Simulation summary

Compound & Symmetry & System & Functional & Remark & Result & experiment \\
\hline
MgSeO3 & Pnma, #62 & Fe-for-Mg substitution (Fe_Mg) & r²SCAN with HSE06 band edges & - & number of singly occupied orbitals in the +1 charge state 5; number of singly occupied orbitals in the 0 charge state 4; number of singly occupied orbitals in the -4 charge state 4 & - \\
bytízite (Cu3SbSe3) & - & - & DFT (r2SCAN) & - & Cu–Se nearest-neighbor distance 2.39 Å; Sb–Se nearest-neighbor distance 2.61 Å & - \\
(10-12)-oriented α-SrMnO3 surface & P63/mmc, #194 & terminated by a half-occupied layer of O over Mn & r²SCAN+U & - & Mn magnetic moment (topmost sites, within atomic spheres) 2.30 Bohr magnetons & - \\
CdZnTe2 & P3m1, #156 & Gd-for-Cd substitution (Gd_Cd) & hybrid DFT (HSE06) & 4f levels left out & donor level (+1/0) above E_v 1.67 eV; donor level (+1/0) below E_c 0.02 eV & - \\
CdZn4O5 & I-4m2, #119 & Cr-for-Zn substitution (Cr_Zn), Wyckoff 4e, fractional coordinates (0, 0, 0.39), defect formation energy minimized over allowed chemical potentials & r²SCAN with HSE06 band edges & further charges may be stable & energy of defect formation with the Fermi level at the gap centre -0.47 eV & - \\
CO2 & P42/mnm, #136 & - & r²SCAN+rVV10 & - & E above hull 9 meV/atom; atomization energy per atom 5.84 eV atom⁻¹; crystallographic density D_x 1.81 g/cm3 & CO2 (dry ice, Pa-3): density 1560 kg/m³, or 1.56 g/cm³ \\
(10-11)-oriented Cu2Cr3GeS8 surface & R-3m, #166 & terminated by a half-occupied layer of Cr over Cu & DFT (r2SCAN) & - & outward displacement of the outermost Cr atoms relative to the slab centre -0.28 Å & - \\
chalcopyrite CuBSe2 & I-42d & interstitial Cu, in the growth that favours it most & r²SCAN with HSE06 band edges & - & energy of defect formation with the Fermi level at the gap centre 2.75 eV & - \\
SrV2O6 & C2/m, #12 & La-for-Sr substitution (La_Sr) & hybrid DFT (HSE06) & The perfect crystal gains by a distortion that a defect or a carrier set off in another calculation, so it is probably unstable at 0 K, and these numbers are for the undistorted form & donor level (+1/0) above E_v 2.83 eV; donor level (+1/0) below E_c 1.16 eV & - \\
TaRuAs & F-43m & Ta vacancy & hybrid DFT (HSE06) & - & triple acceptor level (-2/-3) above E_v 1.10 eV; triple acceptor level (-2/-3) below E_c 0.23 eV & - \\
(100)-oriented orthorhombic Sr2VO4 surface & - & terminated by O over SrO, V, O, O, V, SrO, O, O, Sr, SrO, SrO, VO, O, O, VO, SrO, SrO, Sr, O and O, from the bulk band edges & r²SCAN+U & The ionisation energy lies outside the usual range, so it may be wrong & E_vac − E_CBM 1.9 eV & - \\
(0001)-oriented rhombohedral BaBiO3 surface & - & terminated by a half-occupied layer of Bi over BaO3, from the bulk band edges & hybrid DFT (HSE06) & - & VBM depth below vacuum 3.7 eV & - \\